Computed values

| formula | system | method | remark | result |
|---|---|---|---|---|
| Mo(110)-(2×1) with 0.5 ML of O in threefold hollow sites | Hf atom (bonded to 4 O, and to 2 O of the surface) of intact adsorbed Hf(OMe)4, coverage 0.89 per nm² | r2SCAN+rVV10 | - | smallest bond length d(Hf–O) 1.91 angstrom; maximum Hf–O bond length 2.21 angstrom; minimum adsorbate–substrate bond length d(Hf–O) 2.20 angstrom; d_max(Hf–O) to the surface 2.23 angstrom; height h above the top non-H atom of the adsorbate-free slab 1.8 angstrom |
| gas-phase reaction SiMe3(NMe2) → SiMe3 + NMe2 | - | r2SCAN-D4//PBE0-D3(BJ) | not checked against measurements | bond dissociation enthalpy (BDE) at 298 K 360.4 kJ mol⁻¹ |
| OH-terminated a-TiO₂ (4.1 groups/nm²) following O–H* + Ru(tmm)(CO)₃(g) → O–Ru(CO)₃(tmm·H)* | reaction Ru(CO)3(tmm·H)* + H2 → Ru(CO)2(tmm·H)(H2)* + CO, 1.46 nm² cell, gas at 10 Pa | transition-state theory on ωB97M-V//r2SCAN+rVV10 | not checked against measurements; a lower path may exist; one patch of a glass that a learned potential made; with estimated vibrations | decadic logarithm of the rate coefficient in s⁻¹ for reaction out of the adsorbed state at 250 °C -2.6 |
| Ni solute at the (10-11)[1-210] STGB in hcp Ru | substituting for Ru, 1.52 solute atoms per nm² | r2SCAN + Landauer transport | this method missed its lab check on pure metals' clean boundaries; may not be converged | ΔRA relative to the clean boundary 0.066 fΩ m²; specific resistance 0.351 fΩ m²; electron reflection coefficient R (mean) 36.3 %; Landauer G/A 1.035 ×10¹⁵ S/m² |
| polycrystalline C11b MoSi2 interconnect line with no liner | trench twice as deep as wide, 295 K, diffuse walls, grains as long as the conductor is wide | PBEsol + a Boltzmann-Landauer line model | not checked against measurements; some of the line model's inputs missed their lab checks; the grain boundaries' resistance may depend on the cell; the grain boundaries' resistance may not be converged | R/L (w_trench = 8 nm) 29300 Ω/μm; R/L (w_trench = 10 nm) 15200 Ω/μm; R/L (w_trench = 15 nm) 4610 Ω/μm; R/L (w_trench = 20 nm) 1990 Ω/μm; R/L (w_trench = 50 nm) 145 Ω/μm |
| CF₃COOH/β-Si₃N₄(0001) adsorption system with site densities of 6.0 per nm² for NH₂ and 6.0 per nm² for NH | coverage 0.67 per nm², reacted: split into C2O2F3 (unbound) and H (on N), 1 O-H bond opened | ωB97M-V//r2SCAN+rVV10 | not checked against measurements | reactive adsorption energy from the gas (negative if exothermic) -1.09 eV |
| CoCl(ads) on (Co,Si)-terminated CoSi(100) (Si precoverage = 15.4 atoms/nm²) | 1.56 nm² cell | rev-vdW-DF2 | this method missed its lab check on clean surfaces; the surface itself rearranges; the layer rearranges into a higher form than its reference, and a lower one may exist; an adsorbed state may be short-lived; the layer is metastable; the clean surface's cell may differ in width | weakening of adsorption relative to the clean surface (positive if weaker) -0.29 eV |
| initially unmodified, bare monoclinic HfO₂(-111) in which 0.8 O per square nanometre have each given way to 2 F | reaction O(surface) + 2 HF(g) → 2 F(surface) + H2O(g), 1.31 nm² cell | RPBE//r2SCAN+rVV10 | not checked against measurements | mean energy of reaction for building up this coverage from zero -1.92 eV |